Simulation summary

[SevenNet-0 (machine-learned potential)] AgCuAl₂ (space group P-6m2): bulk modulus K = 99 GPa
[PET-OMAD-S (machine-learned potential)] PtPdTe₄ (space group P2₁/c): bulk modulus K = 89 GPa